Calculated properties

Crystal	Space group	Method	Remark	ΔEf [eV per atom]
monoclinic Nb3Ni5Sb5 (niobium nickel antimonide)	#5	DFT (LDA)	doubtful: it includes the strain energy of another functional's geometry	-0.24
rhombohedral GaCdSbSe	#160	DFT-PBEsol	-	-0.34